First-principles data

* RhCo3 (space group P4/mmm), (110) surface, 3.6 Å film: DFT-r2SCAN calculated electronic band gap 0.0 eV